According to GGA-PBEsol, the band of the torsion of OH bonded to Hf (the higher in wavenumber of 2 such; one mode per cell) at the reacting site before the step O-Hf(C5H5)(OH)2* + H2O → O-Hf(OH)3* + CpH (earlier: HfCp(NMe2)3 binds at O-H and loses NMe2 as HNMe2, then H2O replaces the grafted group's NMe2 with OH, releasing HNMe2 (twice)) on SiO$_{2}$(101) (α-cristobalite, 4.9 single silanols/nm²) (1.6 nm² cell) (remark: not checked against measurements; less sure, as it couples to atoms that were held) has an IR intensity per cell with the field normal to the surface of 30 km/mol.